Computed values

one Ta atom on free-standing pristine monolayer 1T-ZrS2 was studied in HSE06+rVV10 on r2SCAN+rVV10 geometries (remark: not checked against measurements), where its activation energy for penetration of the sheet from the site where it lands equals 1.89 eV.